{"formula": "NbW3C4", "sg": "P4/mmm", "xc": "DFT (PBEsol)", "density of electronic states g(E) within roughly 0.2 eV on either side of the Fermi level [states/eV per atom]": 0.491}
{"formula": "TaScLi2S4", "sg": "P2/m", "case": "under uniaxial strain of +3% in the [010] direction, other dimensions fixed", "xc": "optB88-vdW", "density of electronic states g(E) within roughly 0.2 eV on either side of the Fermi level [states/eV per atom]": 0.382}
{"formula": "ordered Ta0.5Nb0.5Ru3", "sg": "P4/mmm", "xc": "DFT (PBE)", "density of electronic states g(E) within roughly 0.2 eV on either side of the Fermi level [states/eV per atom]": 1.161}
{"formula": "ZrWS2", "sg": "Pmm2", "case": "-3% uniaxial strain along [010]", "xc": "GFN1-xTB (tight binding)", "remark": "doubtful: it relaxed to a cell whose proportions differ from the given one's by over 8%", "density of electronic states g(E) within roughly 0.2 eV on either side of the Fermi level [states/eV per atom]": 0.813, "avg. Fermi velocity vF [10⁵ m/s]": 2.001, "ΔE vs. the undeformed cell [meV/atom]": 5.443, "longitudinal stress in uniaxial tension (+) or compression (−) [GPa]": -2.456}
{"formula": "ordered Ta2.5Nb0.5Sb", "sg": "P-4m2", "case": "under biaxial strain of +2% in the (001) plane", "xc": "LAK", "density of electronic states g(E) within roughly 0.2 eV on either side of the Fermi level [states/eV per atom]": 0.365, "ΔE vs. the undeformed cell [meV/atom]": 18.75, "direction-averaged in-plane stress σip (positive for tension) [GPa]": 7.585}
{"formula": "orthorhombic PtGe", "xc": "r2SCAN+rVV10", "density of electronic states g(E) within roughly 0.2 eV on either side of the Fermi level [states/eV per atom]": 0.236}
{"formula": "GaAu3Ag3Sb", "sg": "R3m", "xc": "DFT-LDA", "density of electronic states g(E) within roughly 0.2 eV on either side of the Fermi level [states/eV per atom]": 0.278}
{"formula": "Cu5Ni3Pt2", "sg": "C2/m", "case": "uniaxially strained by +1.5% along [100]", "xc": "DFT (PBE)", "remark": "doubtful", "density of electronic states g(E) within roughly 0.2 eV on either side of the Fermi level [states/eV per atom]": 0.661}
{"formula": "InAl3C3", "sg": "P-6m2", "case": "+1.5% uniaxial strain along [1-100]", "xc": "DFT (PBEsol)", "density of electronic states g(E) within roughly 0.2 eV on either side of the Fermi level [states/eV per atom]": 0.263, "ΔE vs. the undeformed cell [meV/atom]": 1.281, "longitudinal stress in uniaxial tension (+) or compression (−) [GPa]": 2.082}
{"formula": "Mo3W2Nb", "sg": "C2/m", "case": "under biaxial strain of +1.6% in the (010) plane", "xc": "rev-vdW-DF2", "density of electronic states g(E) within roughly 0.2 eV on either side of the Fermi level [states/eV per atom]": 0.475}
{"formula": "Co6MoAl", "sg": "P-6m2", "xc": "revPBE", "density of electronic states g(E) within roughly 0.2 eV on either side of the Fermi level [states/eV per atom]": 1.129, "spin polarization around the Fermi energy [%]": -65.96, "highest spin moment of any atom [Bohr magnetons]": 1.059}
{"formula": "Nb3Ti3C4", "sg": "P-3m1", "xc": "DFT (PBEsol)", "density of electronic states g(E) within roughly 0.2 eV on either side of the Fermi level [states/eV per atom]": 0.431}
{"formula": "TaAg", "sg": "P4/nmm", "case": "+1.5% shear strain between [110] and [001]", "xc": "r2SCAN meta-GGA", "density of electronic states g(E) within roughly 0.2 eV on either side of the Fermi level [states/eV per atom]": 0.774, "avg. Fermi velocity vF [10⁵ m/s]": 4.385, "ΔE vs. the undeformed cell [meV/atom]": 0.956, "tangential stress [GPa]": 1.173}
{"formula": "CdLi3", "sg": "Fm-3m", "case": "uniaxially strained by +0.75% along [111]", "xc": "DFT (PBEsol)", "remark": "doubtful: the k-mesh, or the interpolation on it, may be too coarse", "density of electronic states g(E) within roughly 0.2 eV on either side of the Fermi level [states/eV per atom]": 0.445, "avg. Fermi velocity vF [10⁵ m/s]": 7.802}
{"formula": "Cu2Zn", "sg": "I4/mmm", "case": "(001)-plane biaxial strain: +2%, cell clamped out of plane", "xc": "DFT (PBE)", "density of electronic states g(E) within roughly 0.2 eV on either side of the Fermi level [states/eV per atom]": 0.310, "avg. Fermi velocity vF [10⁵ m/s]": 10.98, "direction-averaged in-plane stress σip (positive for tension) [GPa]": 4.404}
{"formula": "Hf2TaMoSi4", "sg": "Pmm2", "xc": "AM05", "density of electronic states g(E) within roughly 0.2 eV on either side of the Fermi level [states/eV per atom]": 0.433}